First-principles data

Pb$_2$TeO$_5$ (No. 15) / r2SCAN+rVV10 / theoretical density: 8.87 g/cc / energy above the convex hull of competing phases: -31 meV atom⁻¹ / crystal binding energy relative to isolated atoms: 4.19 eV/atom; vs experiment: density 8.806 g/cm³ (ottoite, calculated from X-ray cell)
Ag$_2$SiSe$_3$ (No. 36) / r2SCAN+rVV10 / theoretical density: 5.51 g/cc / energy above the convex hull of competing phases: 40 meV atom⁻¹ / crystal binding energy relative to isolated atoms: 3.50 eV/atom